Computed values

missing O atom near the interface of noncrystalline SiO2 with the β-Ga2O3(-201) surface, layer: amorphous SiO2, distance from interface 1: 5.7 Å, bonded atoms: 2 Si | HSE (remark: one site in one model; a metastable level; this method missed its lab check) | ε(+1/0) above the β-Ga2O3 valence band maximum 0.86 eV | transition level below conduction band of β-Ga2O3 (+1/0) 3.33 eV | +1/0 trap level above the valence band edge of amorphous SiO2 1.55 eV | trap level (+1/0) below E_C of a-SiO2 5.92 eV
tungsten (space group #229), W-site Ni at an edge dislocation with b ∥ ⟨100⟩, ⟨100⟩(011) slip system, dislocation line along ⟨011⟩, one defect every 8.9 Å along the dislocation | r2SCAN on PBEsol geometries (remark: this method missed its lab check) | defect–dislocation binding energy, positive for attraction 2.58 eV
wurtzite-type ZnO(0001) capacitor with Ti-terminated TiN(111) electrodes at zero bias, 8 cation planes thick, rock-salt TiN strained to fit the film, single domain, planes counted from the interface that the polarization points away from | r2SCAN+rVV10 (remark: not checked against measurements; an interface reacted) | cation ⟨q_Bader⟩ in cation layer 1 0.84 e | cation ⟨q_Bader⟩ in cation layer 2 1.22 e | cation ⟨q_Bader⟩ in cation layer 3 1.25 e | cation ⟨q_Bader⟩ in cation layer 4 1.26 e | cation ⟨q_Bader⟩ in cation layer 5 1.26 e | cation ⟨q_Bader⟩ in cation layer 6 1.26 e
diamond (carbon), substitutional Zn (Zn_C), charge -1, spin 1/2, about C3v symmetry, nucleus: C with 4 C at 1.53 to 1.55 Å, 5.28 Å from the atom with the most spin, mean of 3 alike | PBEsol on HSE06 geometries (remark: a mean over unlike nuclei or directions) | ¹³C Fermi contact term a 7.16 MHz | dipolar ¹³C hyperfine coupling constant T (A∥ = a_iso + 2T) 1.35 MHz | spin density integrated over the atom's Voronoi cell 0.010 electrons
added lanthanum atom in borosilicate glass with B:Si = 4:15, q = +1, cell-to-cell mean | DD-PBE0 on r2SCAN geometries (remark: not checked against measurements; the glass is a bond-switching model; a lower path may be missing; an electronic state is unsure) | migration barrier over 10 Å from the lowest-energy site 2.54 eV
hydroxylated anatase TiO2(001), with 4.7 terminal OH per nm², band of the Ti-O stretch of OH bonded to Ti (mixed with the bend of OH bonded to Ti; torsion of OH bonded to Ti; the higher in wavenumber of 2 such; 4 modes per cell), 1.3 nm² cell | GGA-PBEsol (remark: the real surface's full reconstruction is left out) | average length of the stretching bonds 1.772 Å
tetragonal (P42/nmc) HfO2:Tb with Tb at a cation-site fraction of 18.8% and compensating V_O at an O-site fraction of 4.69%, no applied stress, one SQS realization with cell contents Hf26Tb6O61 | DFT-LDA (remark: not checked against measurements; the tetragonal cell is distorted, and is tetragonal only on average; nearer to cubic than to tetragonal) | smallest of the three pseudocubic lattice parameters 5.076 Å | intermediate edge length of the pseudocubic cell 5.078 Å | longest edge of the pseudocubic cell 5.079 Å
GaN (P63mc) with Sn on 6.25% of the N sites (2.7×10²¹ cm⁻³), periodic array of neutral dopants, at the undoped r2SCAN lattice, no spin-orbit coupling | TASK on r2SCAN geometries (remark: not checked against measurements) | total spin moment per impurity 0.54 μ_B | magnetisation projected onto the Sn atom 0.17 μ_B | mag. moment on the atoms bonded to Sn 0.09 μ_B
reaction AlH(acac)* → Al(acac)* + H* on Al-terminated NiAl(100), acac: acetylacetonate | rev-vdW-DF2 | TS Al···H distance (bond cleavage) 3.50 Å | transition-state imaginary-mode wavenumber with immobile slab atoms, sign dropped 334 cm^-1 | Q_ads^TS (Bader, net) -2.44 e | ZPE correction to the forward barrier -0.08 eV
adsorbed CH3CHCHN(CH3)CH3 on θ-CuAl2(101) with mixed Al/Cu termination | rev-vdW-DF2 (remark: this method missed its lab check on binding energies) | Gibbs free energy change on adsorption (harmonic) at 200 °C and 10 Pa 0.42 eV | Gibbs free energy change on adsorption (harmonic) at 300 °C and 10 Pa 0.69 eV | Gibbs free energy change on adsorption (harmonic) at 400 °C and 10 Pa 0.95 eV
monoclinic ZrO2 (space group P21/c), Pd on Zr's site, charge -3, spin 1/2, about C1 symmetry, nucleus: Zr with 7 O at 2.06 to 2.32 Å, 2.93 Å from the atom with the most spin | PBEsol on HSE06 geometries (remark: hardly checked against measurements for such a metal; the isotropic part is numerically unsure by about 3 MHz; the isotropic part lacks core polarization) | isotropic component of the ⁹¹Zr hyperfine tensor 2.64 MHz
adlayer of Me-amd on Al/Cu-terminated η2-CuAl(001) (axes b < c < a), 1.48 nm² cell, Me-amd: N,N'-dimethylacetamidinate | rev-vdW-DF2 (remark: not checked against measurements; the surface itself rearranges; at best metastable in rev-vdW-DF2; a forced packing, past saturation; may be far too high, as forms that rebuild the surface were set aside) | mean formation energy per adsorbate at 4.7 per nm², referenced to CH4(g), NH3(g) and H2(g) 3.99 eV
adsorbate-free Rh(111) surface, ordered monolayer of the phosphonic acid C11H25O4P (R-PO(OH)2 → RPO3H* + ½ H2, R = 11-hydroxyundecyl) | rev-vdW-DF2 (remark: not checked against measurements; a small difference, which magnifies errors) | energy change per molecule added on taking the packing density from 3.22 to 4.02 per nm² (negative if energy is released) -2.5 eV | energy change per molecule added on taking the packing density from 4.02 to 4.60 per nm² (negative if energy is released) -2.3 eV
Si(001)-(2×1) with SB steps lacking rebonded edge atoms and H passivation away from the reaction site, reaction SbH3(g) → SbH2* + H* (dissociative adsorption) at two neighbouring atoms of a step's edge (bare Si and bare Si), surface cell area 4.73 nm² | rev-vdW-DF2//r2SCAN+rVV10 (remark: not checked against measurements; a structure isn't fully relaxed; its electronic state is in doubt) | adsorption energy before reaction (negative if bound) -0.38 eV
monoclinic hafnium oxide (space group #14), O-site S adjacent to Hf-site Ta (S_O–Ta_Hf), charge 0, spin 1/2, on the O site with 3 Hf at a mean 2.08 Å, about C1 symmetry, nucleus: Ta with 6 O at 2.08 to 2.21 Å and 1 S at 2.32 Å, part of the defect and with the most spin | DD-PBE0 on HSE06 geometries (remark: transition-metal guests' couplings missed their lab check; the orbital term is left out, and may be large; the isotropic part lacks core polarization) | dipolar hyperfine coupling constant of ¹⁸¹Ta (T in A∥ = a_iso + 2T) -57.8 MHz
thermal ALD of Co on Co(0001) from CoCp(CO)2, then H2O2, doses: 10 Pa for 2 s then 100 Pa for 10 s, with 5 s purges | a mean-field microkinetic model on rev-vdW-DF2 (worse than guessing on published processes) (remark: this model missed its lab check; may miss an oxide, with no Hubbard U; the model has no sink for the precursor's carbon, so any that stays limits growth; no growth of Co, with solid C favoured; that may be false, as this functional puts deposition too far uphill) | net growth per cycle (GPC) of Co at 100 °C 0.00 atoms/nm² | net growth per cycle (GPC) of Co at 200 °C 0.0058 atoms/nm²